Calculated properties

When YScGa2O6 (No. 147) is calculated with LDA (remark: doubtful: it includes the strain energy of another functional's geometry), the formation enthalpy is -3.07 eV per atom.
We ran MS0 on Sb at the Sc position in thortveitite (Sc2Si2O7) (No. 12) (12.5% Sb-doped) and found that its theoretical max. energy gap near EF is 3.872 eV and its theoretical energy gap between occupied and unoccupied states is 3.872 eV.
We ran BEEF-vdW on LiO2 (Pa-3) and found that its electronic DOS in a window of about ±0.4 eV centered on the Fermi energy is 1.307 states/eV per atom.
We ran r²SCAN on a neutral Rh-on-Mg antisite defect in MgLaRh4 (No. 216) (24-atom supercell) and found that its mean radial shift ⟨Δr⟩ of the defect's first neighbours (negative if inward) is -0.015 Å and its maximum host-atom displacement is 0.268 Å.